Simulation summary

ordered KBr0.8I0.2 in C2/m, #12 by SCAN => calculated Eg 4.46 eV
Ag7Ge in Fm-3m, #225, on the lattice of Pd7Ge by r2SCAN meta-GGA => calculated Eg 0.00 eV